Calculated properties

Formula	Symmetry	Method	Result
RhPd2Pt5	Fmmm	r2SCAN meta-GGA	T_Curie 439 K; TMF 586 K; θCW 515 K; spin-wave bandwidth 892 meV
Cr(OH)F	P212121	r²SCAN+U	dNN(O–H) 0.98 Å; dNN(H–F) 1.67 Å; dNN(Cr–F) 1.98 Å
Mg2VBr6	C2/m	r²SCAN+U+rVV10 shifted to the HSE06 gap	n(589 nm) at 35° from c 1.86; n (λ = 589 nm, E at 49° to a) 1.90; refractive index for 589 nm light polarised parallel to the b-axis 1.90
Fe3Ir	Immm	r2SCAN meta-GGA	elastic modulus c44 58.3 GPa; elastic modulus c55 129 GPa; elastic modulus c66 141 GPa
Mg8Cu2In	C2/m	r2SCAN meta-GGA	average partial charge on magnesium by Bader partitioning 1.28 e; average partial charge on copper by Bader partitioning -3.74 e; average partial charge on indium by Bader partitioning -2.76 e
Na5CoF8	Cmmm	r²SCAN+U	NV (300 K) 1.2e+21 cm⁻³; energy separation to the next valence band of the same spin 0.12 eV; E_VBM − E_VBM(opposite spin) 0.06 eV
Nb3W2Mo4	P-3m1	r2SCAN meta-GGA	bulk elastic modulus 251 GPa
Cs3CaMg2Cl9	P-3m1	r²SCAN+rVV10	electron effective mass in the ab plane 0.41 m0; electron effective mass along c 0.47 m0
Mg4AuBi	P4/mmm	r2SCAN meta-GGA	EFG tensor eigenvalue Vzz for Mg -1.09 ×10²¹ V/m²; EFG asymmetry (Mg) 0.81; Mg quadrupolar coupling constant CQ (absolute value) 5.27 MHz; position of the highest-frequency peak in the magnesium NQR spectrum 1.44 MHz; EFG tensor eigenvalue Vzz for Bi 16.6 ×10²¹ V/m²; EFG asymmetry (Bi) 0.00
AgGeIO6	P-31c	r2SCAN meta-GGA	O quadrupolar coupling constant CQ (absolute value) 8.32 MHz; position of the highest-frequency peak in the oxygen NQR spectrum 2.28 MHz
CuGa2GeO6	P1	r2SCAN meta-GGA	bulk modulus divided by modulus of rigidity 2.50; longitudinal sound velocity vL 6.90 km/s; transverse wave speed cT 3.52 km/s; average sound speed v_avg 3.95 km/s; T_Debye 550 K; minimum lattice thermal conductivity 1.7 W/(m·K)
NaPuSeS	R3m	r2SCAN meta-GGA	EFG tensor eigenvalue Vzz for S 0.46 ×10²¹ V/m²; EFG asymmetry (S) 0.70; S quadrupolar coupling constant CQ (absolute value) 0.764 MHz; position of the highest-frequency peak in the sulfur NQR spectrum 0.412 MHz
potassium nonahydridorhenate	P-62m	GW (G₀W₀@r²SCAN)	calculated smallest direct gap 8.04 eV; VBM quasiparticle weight Z 0.80; quasiparticle residue at the bottom of the conduction band 0.84; calculated band gap including spin-orbit coupling 7.81 eV; calculated minimum direct band gap with spin-orbit coupling 7.93 eV
LiSr3Cd	Cmcm	r2SCAN meta-GGA	n(Cd 4d) per atom summed over filled states 10; band center ε_4d − EF of occupied Cd states -8.79 eV
CuMnIn4S8	R3m	HSE06 hybrid DFT	calculated Eg (one spin channel) 1.75 eV
Mg6PdAu	I4/mmm	r2SCAN meta-GGA	cell volume per atom 19 Å³/atom